Simulation summary

crystal, symmetry, method, volume [Å^3/atom]
Zr2WMn2Fe, "Cmcm, No. 63", DFT-r2SCAN, 16.3
LaMg2GaO5, "C2/m, No. 12", DFT-r2SCAN, 11.9
Sn3Se7, P1, r2SCAN+rVV10, 26.5
In2NbO3, "P1, No. 1", DFT-r2SCAN, 16.1
Bi2CrS4, "P2_1/m, No. 11", r2SCAN+rVV10, 23.1
MnVO4, P21, r2SCAN+U, 10.5
LaVF7, P-1, r2SCAN+U+rVV10, 13.2
LiCo3Ni4H2, P-3m1, DFT-r2SCAN, 9.0
AlZrMoS5, "R3m, No. 160", r2SCAN+rVV10, 19.7
SbSe2, "C2/m, No. 12", r2SCAN+rVV10, 26.7
γ-CsSnBr3, -, DFT-r2SCAN, 39.1
AlRuO4, "P2_1/c, No. 14", DFT-r2SCAN, 9.8
Ca3C3Se, P-6m2, DFT-r2SCAN, 19.0
monoclinic La2NiMnO6, -, r2SCAN+U, 11.7
ZnNiSb2O5, "P1, No. 1", r2SCAN+U+rVV10, 14.5
Ni2Pd, "P-3m1, No. 164", r2SCAN+rVV10, 12.1